DFT results

crystal & space group & case & theory & remark & surface energy [J m⁻²] \\
\hline
RuRh2Co & R-3m & (11-20) surface, 6.6 Å film & r2SCAN & doubtful & 2.54 \\
hexagonal Laves phase Os$_{2}$Ce(10$\bar{1}$0) surface & - & film thickness 4.6 Å & PBEsol & - & 2.23 \\
CrW$_{3}$B$_{4}$(1 0 0) surface & Imm2 & film thickness 6.1 Å & SevenNet-0 (machine-learned potential) & - & 2.66 \\
Al$_{3}$CuCo$_{2}$(1 0 1) surface & P4/mmm & film thickness 13.4 Å & PBEsol & - & 2.59 \\
Ru$_{2}$ZrSi$_{2}$(1 0 0) surface & I4/mmm & film thickness 6.1 Å & PBEsol & - & 2.60 \\
Bi$_{2}$AsS(11$\bar{2}$0) surface & R$\bar{3}$m & film thickness 4.0 Å & r2SCAN & - & 0.22 \\
Rh$_{3}$Ta(0001) surface & R$\bar{3}$m & film thickness 17.7 Å & r2SCAN & - & 2.52 \\
IrV$_{3}$(1 1 0) surface & Fm$\bar{3}$m & film thickness 6.3 Å & GAM & doubtful: it includes the strain energy of another functional's geometry & 3.22 \\
GaB$_{4}$As$_{5}$(1 0 0) surface & Imm2 & film thickness 5.2 Å & HISS & doubtful: it includes the strain energy of another functional's geometry & 1.32 \\
marcasite-type NiSe$_{2}$(0 0 1) surface & - & film thickness 9.1 Å & SCAN+rVV10 & doubtful: it includes the strain energy of another functional's geometry & 0.68 \\
Sr$_{7}$Ba$_{2}$(0001) surface & P$\bar{3}$m1 & film thickness 12.3 Å & r2SCAN+D3(BJ)+SOC & doubtful: it includes the strain energy of another functional's geometry & 0.49 \\
AgLi$_{2}$AsS$_{4}$(1 0 0) surface & I$\bar{4}$2m & film thickness 5.5 Å & MACE-MPA-0+D3(BJ) (machine-learned potential) & - & 0.69 \\
Bi$_{2}$KRbO$_{4}$(1 0 0) surface & C2 & film thickness 13.1 Å & HSE06 & - & 0.38 \\
Ag$_{3}$Zr$_{2}$(1 1 0) surface & I4/mmm & film thickness 9.5 Å & r2SCAN+SOC & doubtful: it includes the strain energy of another functional's geometry & 1.50 \\
AuCu & I41/amd & (110) surface, 12.0 Å film & EAM (force field) & - & 1.64 \\
MnSb$_{2}$(1 1 1) surface & Pa$\bar{3}$ & film thickness 7.5 Å & vdW-DF-cx & doubtful: it includes the strain energy of another functional's geometry & 0.90 \\